DD-PBE0 predicts that interstitial H in amorphous In-Ga-Zn oxide (In:Ga:Zn = 2:1:1) (171-atom sample no. 2, Fermi level at the conduction band minimum, against ½H2) (remark: a learned potential made the glass; the activation energy is too high, to judge by measurements) has a combined formation (lowest) and long-range migration energy, E_f + E_b, in the +1 charge state of 0.49 eV.
PBEsol predicts that CdCoLa₄ (F4̄3m) (r2SCAN-relaxed structure) has a ρλ at constant λ of 43.5 ×10⁻¹⁶ Ω m².
r2SCAN+rVV10 predicts that Ti(OMe)4 adsorbed on α-quartz SiO2(0001) with 9.7 geminal silanols per nm² (0.70 intact molecules per nm²) (remark: this method missed its lab check; counts from the monomer, though the vapour can be largely dimers) has a ΔE_ads (negative means binding) of -1.05 eV.
transition-state theory on r2SCAN+rVV10 gives (cyclopentadienyl)tris(dimethylamido)hafnium adsorbed on a full inhibitor layer of iodoethane (bound by EtI → C2H5* + I*; 2.7 per nm²), less one molecule per cell, on clean (111) facet of Cu (at a gas pressure of 10 Pa, in a 1.48 nm² simulation cell) (remark: not checked against measurements; with estimated vibrations) a log₁₀ of the equilibrium fractional surface coverage of the undissociated molecule at 250 °C, reactions excluded of -4.7.